First-principles data

| Formula | Space group | Case | Method | Remark | Result |
|---|---|---|---|---|---|
| hexagonal La2O3 | P-3m1 | F on O's site next to a vacancy of La, in its lowest form at each charge | HSE06 | an unsure charge correction; not checked against measurements | pressure coefficient of ε(-2/-3) − E$_{V}$ 12 meV/GPa; pressure coefficient of E$_{C}$ − ε(-2/-3) -7 meV/GPa |
| the gas-phase dissociative ionization e⁻ + InMe(tBu) → InMe⁺ + tBu + 2 e⁻ | - | - | r²SCAN-D4//ωB97X-D3(BJ) | not checked against measurements | 0 K thermochemical threshold energy 7.85 eV |
| monocation [Ni(C$_{3}$H$_{6}$NO$_{3}$)(H$_{2}$O)$_{4}$]⁺ in water solution | - | octahedral, triplet, ligand bound by 1 amine N and 1 carboxyl O, protonated at alcohol O; ligand, in any protonation state: L-serinate | ωB97M-V/SMD//B3LYP-D4 with no outer waters | - | IAO charge on Ni 1.37 e; intrinsic atomic orbital charge on the L-serinate ligand -0.65 e; average intrinsic atomic orbital (IAO) charge per coordinated water molecule 0.07 e; IAO charge on the most positive H 0.433 e; spin population at the Ni center 1.75 |
| the reaction Ta((CH3)3CN)(N(CH3)2)2(NH3)* → Ta((CH3)3CN)(N(CH3)2)2(NH2)* + H* on N-terminated ε-TaN(10-11) | - | - | optB88-vdW//rev-vdW-DF2 | this method puts whole depositions too far uphill | ΔE of reaction with adsorbates at infinite separation -0.98 eV |
| pair of neutral Ru and Rh atoms in vacuum | - | lowest-lying state found, central collision (b = 0), energy in the centre-of-mass frame | scalar-relativistic r²SCAN | not checked against measurements | r$_{min}$ at 1000 eV 0.690 Å; r$_{min}$ at 3000 eV 0.4909 Å |
| organosilicate glass (SiCOH) with CH3/Si = 2/3 (Si$_{27}$C$_{18}$O$_{45}$H$_{54}$ model) | - | reaction Si-CH3 + CH3OH → Si-OCH3 + CH4 of one molecule with one Si-CH3 bond, unreacted host alone, ahead of attack on Si (linked to 3 O, 1 C) with C leaving (linked to 3 H, 1 Si, at 108°/111°/113° to the bond), for one representative linkage of 1.83 Å | r²SCAN+rVV10 | the glass is a bond-switching model | net atomic charge on the attacked Si (Bader) 3.15 e; Bader effective charge of the departing C atom -0.78 e |
| α-cristobalite SiO$_{2}$(101) surface with a single-silanol density of 4.9 nm⁻² | - | reaction Ga-O-H* + Hf(NMe2)4 → Ga-O-Hf(NMe2)3* + HNMe2 (next cycle's ligand exchange; following O-H* + GaMe3 → O-GaMe2* + CH4 and then O-GaMe2* + H2O → O-GaMe(OH)* + CH4 and then O-GaMe(OH)* + H2O → O-Ga(OH)2* + CH4; the grafted Ga is bonded to one O and one OH of the surface), 1.63 nm² supercell | RPBE//r²SCAN+rVV10 | not checked against measurements; other bonds change too | overall reaction energy, from separated reactants to separated products -0.34 eV; product-complex energy relative to the separated reactants (products adsorbed, not yet desorbed) -0.89 eV; desorption energy of the volatile product 0.54 eV |
| the gas-phase dissociation BMeI → BI + CH3 | - | - | B2GP-PLYP-D3(BJ)//ωB97X-D3(BJ) | not checked against measurements | BDE(0 K) 3.06 eV |
| amorphous mixed oxide of indium, gallium and zinc in the atomic proportions 4:1:1 | - | In atom (with a share of the trapped electrons; neighbours O at 2.07, 2.11 and 2.16 Å; nearest metal In at 2.69 Å; 4.13 Å from the defect) at interstitial H (charge -1; as a hydroxyl; nearest metals In at 2.4 Å, In at 2.4 Å, In at 2.5 Å, In at 2.9 Å and Ga at 3.0 Å) | HSE06 ΔSCF on r²SCAN geometries | not checked against measurements; a learned potential made the glass; metals trap two of the electrons, and in HSE06 such forms are almost never as stable as charge +1; includes a lasting rearrangement of the glass; without the cell's charged background, about 0.2 eV higher per unit of positive charge | XPS chemical shift ΔE$_{b}$ of the In 3d level relative to its mean in the defect-free film -0.06 eV |
| single P adatom on one-layer MoS$_{2}$ | - | - | r²SCAN+rVV10 | not checked against measurements | E$_{ads}$ (vs. isolated atom, negative = bound) -0.777 eV |
| cobalt at the coincidence-lattice interface between Cu(111) and the N-terminated (000-1) face of wurtzite-structure AlN | - | 1 solute per 0.72 nm², 13:9 surface unit cell match, twist angle 13.9°, AlN strain -2.2% and -2.2% | RPBE | not checked against measurements; an idealized interface, with no sites tried inside the AlN | segregation energy at the preferred site with respect to the substitutional position in bulk Cu (negative = exothermic) -0.06 eV |
| elementary step CH$_{2}$CHCHCHO* + * → CH$_{2}$CHCHCO* + H* on Ir(211) | - | - | optB88-vdW//rev-vdW-DF2 | the same calculation in rev-vdW-DF2 missed its lab check | activation energy from the adsorbed reactant 0.78 eV |